Computed values

Formula & Symmetry & Method & ΔE$_{coh}$ (AFQMC − DFT) [eV atom⁻¹] \\
\hline
Ba$_2$ZnTeO$_6$ & Fm$\bar{3}$m & AFQMC on cohesion (against r²SCAN) & -0.03 \\
Sr$_2$Ca(PO$_4$)$_2$ & R$\bar{3}$m & AFQMC on cohesion (against r²SCAN) & -0.06 \\